Calculated properties

the (001) Li2PdCl6 surface (space group P-1) was studied in r²SCAN+rVV10, where its ionisation energy I at the semilocal level equals 8.12 eV and its CBM depth below vacuum (semi-local functional) equals 6.58 eV.